Simulation summary

At the r²SCAN level, Hf2GeSb3 in P-4m2 shows an Im ε_inter at ħω = 3 eV of 19 and an Im ε_inter at ħω = 5 eV of 14.
At the r2SCAN+rVV10 level, C17H13F4NO in P-1 shows an abs(CQ) for N of 3.53 MHz and a highest N NQR frequency of 2.94 MHz.
Experiment gives CdSeO4(H2O)1 (phase not stated) a formation enthalpy of -225.2 kcal/mol (298 K). At the r²SCAN level, CdSeO4·H2O in P21/c shows a formation energy per atom of -1.03 eV/atom.
According to r2SCAN+rVV10, ThI2Cl2 in C2/m has an electric field gradient Vzz at Th of -10.4 ×10²¹ V/m², a Th quadrupolar asymmetry parameter ηQ of 0.65, an abs(CQ) for Th of 781 MHz, a highest Th NQR frequency of 219 MHz, an electric field gradient Vzz at Cl of 4.47 ×10²¹ V/m² and a Cl quadrupolar asymmetry parameter ηQ of 0.35.